Calculated properties

| Crystal | Space group | Functional | Result |
|---|---|---|---|
| PbAlF₇ | P2₁, #4 | r²SCAN | mean discharge potential against lithium with a lower cut-off of 1.5 V 3.83 V; lithium storage capacity with a lower cutoff voltage of 1.5 V 292 mAh/g; volume expansion on discharge to 1.5 V vs. Li metal 32 % |
| PbBeF₆ | P2₁/m, #11 | r²SCAN | mean discharge potential against lithium with a lower cut-off of 1.5 V 3.80 V; lithium storage capacity with a lower cutoff voltage of 1.5 V 325 mAh/g; volume expansion on discharge to 1.5 V vs. Li metal 26 % |
| NaMg2Cr2F14 | C2/m | r2SCAN+U | mean discharge potential against lithium with a lower cut-off of 1.5 V 3.29 V; lithium storage capacity with a lower cutoff voltage of 1.5 V 546 mAh/g; volume expansion on discharge to 1.5 V vs. Li metal -7 % |
| cobalt(II) pyroarsenate | C2, #5 | r2SCAN+U | mean discharge potential against lithium with a lower cut-off of 1.5 V 2.75 V; lithium storage capacity with a lower cutoff voltage of 1.5 V 371 mAh/g; volume expansion on discharge to 1.5 V vs. Li metal 32 %; capacity fraction attributable to Co if fully reduced 76 % |